Computed values

cubic diamond (C), point defect S_C, M_tot = 0 μ_B at q = 0, M_tot = 1 μ_B at q = -1 by r2SCAN meta-GGA (remark: a lower electronic state was found; one charge would lose its carrier to a band; such values missed their lab check) -> Franck–Condon shift d_FC in charge state 0, from the geometry of charge state -1 0.19 eV, S_HR in charge state 0, from the geometry of charge state -1 2.6, effective vibrational energy ħΩ of the charge 0 state along the 0/-1 configuration coordinate 73 meV, Franck–Condon shift d_FC in charge state -1, from the geometry of charge state 0 0.16 eV, S_HR in charge state -1, from the geometry of charge state 0 2.3, effective vibrational energy ħΩ of the charge -1 state along the 0/-1 configuration coordinate 69 meV
diffusion of the interstitial B along the coincidence interface of Al-terminated θ-CuAl2(001) with O-terminated α-quartz SiO2(0001), lattices matched 3:5 by surface cells, in-plane rotation 15°, SiO2 lattice strained to fit by 3.5% and -0.4% by DFT (PBEsol) (remark: the same calculation in r2SCAN missed its lab check; an idealized interface; some host atoms leave their sites in the lowest form) -> migration energy barrier in the [010] direction 1.12 eV, migration energy barrier in the [-100] direction 1.12 eV, migration barrier along the easiest direction, referenced to bulk 0.85 eV, migration barrier in the easiest direction minus the bulk's, plus the segregation energy 0.11 eV
monoclinic HfO2, Ba_Hf-Zr_Hf complex, charge -1, spin 1/2, about C1 symmetry, nucleus: O with 2 Hf at 2.00 to 2.07 Å, 1 O at 2.04 Å and 1 Ba at 2.45 Å, 2.04 Å from the atom with the most spin by PBEsol on HSE06 geometries (remark: this charge is never the stable one) -> a_iso(¹⁷O) -45.6 MHz, axial component of the ¹⁷O hyperfine tensor, (A∥ − A_iso)/2 -65.6 MHz, ¹⁷O C_Q -5.68 MHz, Voronoi spin population of the atom 0.403 electrons
amorphous indium gallium zinc oxide with an atomic ratio of In:Ga:Zn = 1:3:2, O atom (bonded to 2 Ga and 1 Zn; 1.96 Å from the defect) at interstitial H (charge -1; as a hydroxyl; nearest metals Zn at 2.6 Å, Zn at 2.7 Å, Ga at 2.7 Å, In at 2.8 Å and Ga at 2.9 Å) by LAK on r2SCAN geometries (remark: such values missed their lab check; a learned potential made the glass; metals trap two of the electrons, and in HSE06 such forms are almost never as stable as charge +1) -> ¹⁷O NMR quadrupolar coupling parameter C_Q 4.90 MHz
gas-phase dissociative ionization e⁻ + TeMe(NEt2) → Te(NEt2)⁺ + CH3 + 2 e⁻ by B2GP-PLYP-D3(BJ)//ωB97X-D3(BJ) (remark: not checked against measurements; a ground state's spin is unsure) -> thermodynamic threshold (T = 0 K) 9.20 eV
the aqueous cleavage of the Ge-Si bond of GeH(OH)2-SiH3 (a cluster model of SiGe) by water (helped by H3PO4), 3 further explicit waters, etchant at 1 mol/L, direct path with no adduct by ωB97M-V/SMD//B3LYP-D4 (remark: this method missed its lab check; ωB97M-V's barriers for Ge and SiGe are far above those from measured etch rates) -> Δ‡G at 25 °C (greatest increase from the reactants or any preceding local minimum) 165.7 kJ/mol, log10 of the reaction rate per bond in 1/s from the Eyring equation at 25 °C with 1 M etchant -16.2, Eyring log(k_2/M⁻¹ s⁻¹) per bond at 25 °C and infinite dilution -16.2
gaseous GeH(OMe)3, name: trimethoxygermane by binary-encounter-Bethe (BEB) theory on G0W0 levels//ωB97X-D3(BJ) (remark: not checked against measurements) -> electron ionization (EI) cross-section peak energy 81 eV
oxygen-vacancy–hydrogen complex near the interface of m-HfO2(001) grown on a-SiO2, at a depth of 2.5 Å in monoclinic HfO2 from interface 1 by HISS (remark: one site in one model; a nearby site is lower; a lower state of another sort isn't counted; not checked against measurements) -> H binding energy at fixed charge state q = +1 (free-atom reference, positive = bound) 3.71 eV
Si_C near the SiO2/4H-SiC polar-face interfaces (model 3), SiO2 on silicon-face (0001) 4H-SiC, site in the SiC 3.8 Å away from interface 1, with 4 nearest-neighbour Si by r2SCAN meta-GGA (remark: one site in one model; shallow levels aren't counted) -> q(E_F = E_VBM), 4H-SiC 1 e, thermodynamically stable charge state with the Fermi level at the 4H-SiC CBM 0.00 e
(0001) surface of β-Si3N4 bearing 6.0 NH2 and 6.0 NH per square nanometer, band of the rock of NH2 bonded to Si (4 modes per cell) at the reacting site after the step Mo(CO)6 → Mo(CO)5* + CO, lateral cell size 1.5 nm² by r2SCAN+rVV10 (remark: such values missed their lab check in r2SCAN+rVV10; the product may have lower forms) -> lower end of the band's harmonic frequency range 854 cm^-1, highest harmonic frequency in the band 895 cm^-1
Si, Pt_Si-C_i complex, total magnetic moment 1 μB for q = +1 and 0 μB for q = 0, metastable configuration at q = +1 by r2SCAN meta-GGA (remark: the same atoms are lower as another defect; the spin is unsure) -> mass-weighted structural difference ΔQ = (Σ m_i ΔR_i²)^½ between charge states +1 and 0 1.21 amu^½ Å, largest atomic displacement between the +1 and 0 charge states 0.09 angstrom
anion-doped polar o-Hf0.5Zr0.5O2 with 3.12% of the anion sites occupied by N and 1.56% of the O sites vacant as charge compensation, (001)-oriented film at 0% epitaxial strain, biaxial, one Hf16Zr16O61N2 special quasirandom structure, uniform switching through the Pbcm phase, oxygen ions passing through the cation planes by HSE06 on r2SCAN+rVV10 geometries (remark: not checked against measurements) -> barrier height for polarization switching 195.9 meV per formula unit
amorphous indium gallium zinc oxide with an atomic ratio of In:Ga:Zn = 2:1:3, Zn atom (neighbours O at 2.01, 2.01 and 2.08 Å; H at 1.73 Å; nearest metal Zn at 3.05 Å; 1.73 Å from the defect) at an O vacancy holding one H (charge +1; as H on metal; the missing O was bonded to 2 In and 2 Zn; nearest metals Zn at 2.0 Å, In at 2.3 Å, In at 2.3 Å, Zn at 3.0 Å and Zn at 3.1 Å) by r2SCAN meta-GGA (remark: such values missed their lab check; a learned potential made the glass) -> zinc-67 quadrupolar coupling C_Q 15.7 MHz, η (EFG) 0.85
SiO2(101) (α-cristobalite, 4.9 single silanols/nm²), band of the antisymmetric C-H stretch of CH3 bonded to N (the higher in wavenumber of 2 such; 6 modes per cell) at the reacting site after the step Ge-O-H* + Hf(NMe2)4 → Ge-O-Hf(NMe2)3* + HNMe2 (earlier: GeCl4 binds at O-H and loses Cl as HCl, then H2O replaces the grafted group's Cl with OH, releasing HCl (three times)), lateral cell size 1.6 nm² by DFT (PBEsol) (remark: not checked against measurements; the product may have lower forms; rough, from few k-points) -> absolute IR intensity A per cell (E ∥ surface, both directions summed) 84 km/mol
tetragonal (P42/nmc) ZrO2 with Lu on 6.25% of the cation sites and compensating vacancies on 1.56% of the O sites, clamped to the polar phase's (111) plane at 0% biaxial strain, in its own lowest orientation, one quasi-random Zr30Lu2O63 cell by DFT-LDA (remark: the same calculation in r2SCAN+rVV10 missed its lab check) -> total energy relative to the ferroelectric orthorhombic (Pca2_1) film -12.9 meV per formula unit
3C-SiC, point defect Cr_C, defect charge +1, spin moment 3 μ_B, off-center Cr in a vacancy-interstitial-like configuration by HSE06 (partly with r2SCAN force constants) + T-matrix (remark: not checked against measurements; the defect's scattering is probably a little low; a charged defect's resonance can depend on the cell's size; leaves out scattering by the defect's spin or reorientation) -> lowest resonant phonon-scattering frequency, sharp or broad, from the scattering phase shifts 4.3 THz